O8Sr6Zr (Fm-3m), Zr(Sr) center
functional: DD-RSH-CAM
trap level E_t − E_v (+2/+1): 5.73 eV
trap depth E_c − E_t (+2/+1): 1.19 eV
trap level E_t − E_v (+1/0): 6.19 eV
trap depth E_c − E_t (+1/0): 0.73 eV
trap level E_t − E_v (0/-1): 6.35 eV
trap depth E_c − E_t (0/-1): 0.57 eV